Calculated properties

DFT (r2SCAN) run on Fe2Si (P-62m) finished: Fermi-level DOS projected onto Fe 3d orbitals (per eV per Fe atom) = 0.55, Fermi-level DOS projected onto Si 3p orbitals (per eV per Si atom) = 0.095
DFT (r2SCAN) run on BiTl8 (I4/mmm) finished: Fermi-level DOS projected onto Tl 6s orbitals (per eV per Tl atom) = 0.095, Fermi-level DOS projected onto Tl 6p orbitals (per eV per Tl atom) = 0.33, Fermi-level DOS projected onto Bi 6s orbitals (per eV per Bi atom) = 0.051, Fermi-level DOS projected onto Bi 6p orbitals (per eV per Bi atom) = 0.42